Formula & Space group & System & Method & CBM effective mass [m₀] \\
\hline
rhombohedral Al5P2As3 & R3m, #160 & under biaxial strain of -0.5% in the (0001) plane & PBE & 0.33 \\
monoclinic BiSbS3 & Cc, #9 & - & PBEsol & 0.40 \\
orthorhombic Cs2Au4CdS4 & Ibam, #72 & - & PBE & 0.49 \\
monoclinic aluminum orthoniobate & - & (100) plane strained biaxially by +4.5%, remaining dimensions unchanged & PBE & 1.66 \\